Computed values

LAK gives substitutional Cl_O in a TiN(111)/o-Hf<sub>0.5</sub>Zr<sub>0.5</sub>O<sub>2</sub>/TiN(111) stack (interface 1, 1.6 Å from the electrode's outermost plane, site bonded to 3 Ti and 1 Zr, 6.3×10¹³ /cm²) (remark: one site in one model; the defect moves or rebonds away from this site; far spins add noise; not checked against measurements) a formation energy at the electrode's Fermi level (against Cl2 molecules and O2 molecules) of 3.77 eV.

LAK predicts that Ru on Al's site in a stack of amorphous Al2O3 between Ru(0001) electrodes (interface 1, 2.0 Å from the electrode's outermost plane, site bonded to 3 O and 2 Ru, 10.5×10¹³ /cm²) (remark: one site in one model; far spins add noise; not checked against measurements) has a formation energy at the electrode's Fermi level (against hcp Ru and fcc Al) of 4.06 eV.

LAK gives F replacing O in the TiN(001) / a-HfO<sub>2</sub> / TiN(001) stack with 5.2 O atoms per nm² in excess (interface 1, 1.9 Å from the electrode's outermost plane, site bonded to 1 Hf and 1 Ti, 8.6×10¹³ /cm²) (remark: one site in one model; not checked against measurements) a formation energy at the electrode's Fermi level (against F2 molecules and O2 molecules) of -1.02 eV.

HSE06 gives interstitial H in a metal/insulator/metal stack of amorphous Al<sub>2</sub>O<sub>3</sub> between W(110) electrodes, with 6.2 more O per nm² (1.2 Å from the terminating plane of the electrode at interface 1, density per area 8.8×10¹³ cm⁻²) (remark: one site in one model; not checked against measurements) a formation energy at the electrode's Fermi level (against H2 molecules) of -0.61 eV.

HSE06 gives interstitial oxygen in a monoclinic HfO<sub>2</sub>(001) stack between TaN(001) electrodes (in the electrode, 3.4 Å from interface 1, 7.5×10¹³ cm⁻²) (remark: one site in one model; includes a wider rearrangement of the stack; not checked against measurements) a formation energy at the electrode's Fermi level (against O2 molecules) of -2.06 eV.

r2SCAN gives interstitial nitrogen in an a-SiO<sub>2</sub> stack contacted on both sides by TiN(001) electrodes, with an O excess of 1.7 nm⁻² (2.0 Å from the terminating plane of the electrode at interface 1, density per area 8.6×10¹³ cm⁻²) (remark: one site in one model; not checked against measurements) a formation energy at the electrode's Fermi level (against N2 molecules) of 0.15 eV.

LAK predicts that La substituting for Al in a stack of amorphous Al<sub>2</sub>O<sub>3</sub> sandwiched between TiN(001) electrodes (3.0 Å from the outermost electrode plane at interface 1, site bonded to 4 O, 8.6×10¹³ cm⁻²) (remark: one site in one model; includes a wider rearrangement of the stack; not checked against measurements) has a formation energy at the electrode's Fermi level (against double hcp La and fcc Al) of -0.39 eV.

HSE06 predicts that N replacing O in the W(110)/m-HfO<sub>2</sub>(010)/W(110) MIM stack (interface 1, 1.5 Å from the electrode's outermost plane, site bonded to 1 Hf and 2 W, 9.4×10¹³ /cm²) (remark: one site in one model; the defect moves or rebonds away from this site; includes a wider rearrangement of the stack; not checked against measurements) has a formation energy at the electrode's Fermi level (against N2 molecules and O2 molecules) of 1.86 eV.